amorphous hydrogenated silicon carbide (a-SiC:H) containing 42 at.% hydrogen (Si40C44H60 model), reaction Si-C + CH3OH → Si-OCH3 + H-C of one molecule with one Si-C bond, at one 1.88 Å bond picked as typical, with the attacked Si bonded to 3 C and 1 Si, and the leaving C to 2 H and 2 Si at angles of 101°, 113° and 116° to the bond by rev-vdW-DF2 on r2SCAN+rVV10 geometries (remark: not checked against measurements; the glass is a bond-switching model) -> energy of the molecule beside the bond before it reacts (relative to the free gas and the empty glass) 0.08 eV